First-principles data

With transition-state theory on rev-vdW-DF2//r2SCAN+rVV10, we obtain for AlCl3 adsorbed on a full inhibitor layer of aniline (bound by aniline → C6H6N* + ½ H2; 2.0 per nm²), less one molecule per cell, on W (110), bare (1.48 nm² cell) (remark: not checked against measurements; with estimated vibrations) an Arrhenius E_a for molecular desorption at 250 °C of 2.71 eV, a decadic logarithm of the molecular desorption rate constant in s⁻¹ at 150 °C of -15.6, a decadic logarithm of the molecular desorption rate constant in s⁻¹ at 250 °C of -9.4 and a decadic logarithm of the molecular desorption rate constant in s⁻¹ at 350 °C of -5.2. With transition-state theory on r2SCAN+rVV10, we obtain for MoCl5 adsorbed on a full inhibitor layer of 1-octanethiol (bound by OctSH + OH* → C8H17S* + H2O; 4.5 per nm²), less one molecule per cell, on amorphous Al2O3 with 7.2 OH per nm² (1.11 nm² cell) (remark: not checked against measurements; one patch of a glass that a learned potential made; the slab has a lower form; with estimated vibrations) an Arrhenius E_a for molecular desorption at 400 °C of 1.29 eV, a log₁₀ of the Arrhenius prefactor for desorption of the intact molecule, in s⁻¹, at 400 °C of 19.4, a decadic logarithm of the molecular desorption rate constant in s⁻¹ at 250 °C of 7.0, a decadic logarithm of the molecular desorption rate constant in s⁻¹ at 400 °C of 9.7 and a decadic logarithm of the molecular desorption rate constant in s⁻¹ at 550 °C of 11.5.